Calculated properties

WO3 (space group P212121), (100) surface, ending in W over O, from the bulk band edges by HSE06 => conduction band minimum below the vacuum level 6.3 eV [expt.: WO3 (P21/c): electron affinity = 6.4 eV]
LiGe2N3 (space group Cmc21), (100) surface, ending in N over Ge, from the bulk band edges by r2SCAN => conduction band minimum below the vacuum level 3.6 eV